Computed values

When the (1 1 0) surface plane of CuAuSn (F-43m, No. 216) (8.6 Å slab) is calculated with r2SCAN (remark: doubtful), the N(E) within ~0.2 eV of EF is 0.335 states/eV per atom. When MgCu2SiSTe3 (Cm, No. 8) is calculated with LDA, the formation energy is -0.36 eV per atom. When H3CdSI3 (P1, No. 1) is calculated with PET-OMAD-S+D3(BJ) (machine-learned potential), the formation energy is -0.48 eV per atom. We ran SG4 on the (1 1 0) surface plane of IrRh2Ni2Al5 (P4/mmm, No. 123) (8.3 Å slab) and found that its N(E) within ~0.2 eV of EF is 0.455 states/eV per atom. When MgZn3STe3 (Pm, No. 6) is calculated with SOGGA, the hole effective mass (harmonic mean over directions) is 0.236 mₑ, the arithmetic mean of the Voigt and Reuss shear moduli is 20.58 GPa, the E_VRH is 54.39 GPa, the Voigt-Reuss-Hill Poisson ratio ν_VRH is 0.321, the polycrystalline longitudinal sound velocity is 3.956 km s⁻¹ and the transverse acoustic velocity vT in polycrystalline form is 2.030 km s⁻¹. We ran LDA on the (11-20) surface plane of CsTlZn2Sb2 (P-3m1, No. 164) (9.0 Å slab) and found that its E_vac − E_CBM is 2.89 eV. We ran DD-RSH-CAM on a Zn_Au center in Cs3Au2I (P4/mmm, No. 123) (Zn doping level: 12.5%) and found that its calculated HOMO-LUMO gap is 0.000 eV. We ran HSE06 on Pd2In3 (P-3m1) (remark: doubtful) and found that its N(E) within ~0.4 eV of EF is 0.273 states/eV per atom.